Computed values

According to LAK on r2SCAN geometries, a Ga atom (with a share of the trapped electrons; neighbours O at 1.91, 1.93 and 1.93 Å; nearest metal Zn at 2.54 Å; 1.61 Å from the defect) at an O vacancy (charge 0; the missing O was bonded to 2 Ga and 2 Zn; nearest metals Zn at 1.6 Å, Ga at 1.6 Å, Zn at 2.2 Å, Ga at 2.3 Å and Ga at 3.2 Å) in a-GaZnO (Ga:Zn = 5:1) (remark: such values missed their lab check; a learned potential made the glass) has a ⁷¹Ga quadrupolar coupling constant C_Q of -23.1 MHz and a quadrupolar asymmetry parameter η_Q of 0.77.
At the transition-state theory on optB88-vdW//r2SCAN+rVV10 level, the reaction RuCp2 → C10H9Ru* + H* (by C-H scission, with the H going to the surface's N; RuCp2 = bis(cyclopentadienyl)ruthenium) at a full inhibitor layer of bis(dimethylamino)dimethylsilane (bound by SiMe2(NMe2)2 → SiC4H12N* + C2H6N*; 1.1 per nm²) on clean TiN(100) surface (1.78 nm² supercell, gas pressure 10 Pa) (remark: not checked against measurements; its electronic state is in doubt; with estimated vibrations) shows a log k (base 10, k in s⁻¹) for the surface reaction from the adsorbed state at 250 °C of -1.5.
According to r2SCAN+rVV10, the reaction Si-H + HF → Si-F + H2 of one molecule with one Si-H bond in hydrogenated silicon-rich silicon nitride (SRN, a-SiN:H, H atomic fraction 13%) represented by Si52N56H16 (at one 1.48 Å bond picked as typical, with the attacked Si bonded to 1 H and 3 N, and the leaving H to 1 Si, with the molecule beside it, before it reacts) (remark: the glass is a bond-switching model) has a Si(attacked)–H(leaving) distance of 1.47 angstrom, a d(Si–F) between the attacked atom and the F from the molecule of 3.65 angstrom, an internuclear distance r from the transferred H to the F of the attacking molecule of 0.96 angstrom and a r(H···H) between the transferring and leaving atoms of 2.52 angstrom.
At the r²SCAN level, silicon in place of an titanium atom in amorphous Ti35Al15N50 (avg. over sites) (remark: not checked against measurements; a learned potential made the glass) shows a site-substitution energy against elemental bulk Si and Ti of 2.42 eV.